LaO, (110) film, about 10 Å thick | DFT (PBEsol) | mean density of states in a window of roughly ±0.2 eV centred on EF 0.753 states/eV per atom